Simulation summary

Q: What does r²SCAN give for Ta$_9$Ir$_2$S$_6$ in #189?
A: The states at the Fermi level is 0.35 per eV per atom.